Computed values

* Ir₂Au₅ (C2/m, monoclinic): PET-OMAD-S (machine-learned potential) formation energy 0.3 eV per atom
* In₃AlAs₂P₂ (P3m1, trigonal): vdW-DF-cx (remark: doubtful: it includes the strain energy of another functional's geometry) formation energy -0.2 eV per atom
* CdY₂ScC (P4/mmm, tetragonal): OFR2 formation energy -0.5 eV per atom
* Zn3C (R-3m): PET-OMat-S (machine-learned potential) formation energy 0.7 eV per atom